[r²SCAN+SOC] VNb₃N₄(112̄0) (P3m1), 4.7-Å-thick slab (remark: doubtful: the gap is so narrow that the bands may be crossed or inverted): calculated E_g (direct) = 0.087 eV
[hybrid DFT (HSE06)] In₅NP₄(112̄0) (R3m), 4.0-Å-thick slab: calculated E_g (direct) = 2.498 eV
[rVV10] Bi2Sb4STe8 (Cm), sheet, 2 layers: calculated E_g (direct) = 0.419 eV
[hybrid DFT (HSE06)] CaTlBr3 (P21/m): calculated E_g (direct) = 4.685 eV, harmonic mean of the directional hole effective masses = 0.967 m0
[SCAN+rVV10] KVCl6 (F-43m), (110) surface, 17.0 Å film: calculated E_g (direct) = 1.087 eV
[r²SCAN+D3(BJ)] AlSc₆N₇ (C2/m): calculated E_g (direct) = 1.093 eV
[r²SCAN+D3(BJ)] AlIn₂NAs₂(100) (I4̄m2), 4.0-Å-thick slab: calculated E_g (direct) = 0.731 eV
[hybrid DFT (HSE06)] ScNaK₂F₆, (100) surface slab, ≈12 Å thick, F → Br substitution at the outermost F sites: calculated E_g (direct) = 5.202 eV
[hybrid DFT (HSE06)] Pb2Sn2S3Se (P4mm), (110) surface, 14.7 Å film: calculated E_g (direct) = 0.882 eV
[HSE06+D3(BJ)] Sb₂Te₅ (C2/m), 2D form, 1 monolayer: calculated E_g (direct) = 1.531 eV
[DFT (PBEsol)] Al5P4Sb (I-4), (100) surface, 13.3 Å film: calculated E_g (direct) = 0.971 eV
[hybrid DFT (HSE06)] PbK₂SeTe(010) (P2₁/m), 11.3-Å-thick slab: calculated E_g (direct) = 1.943 eV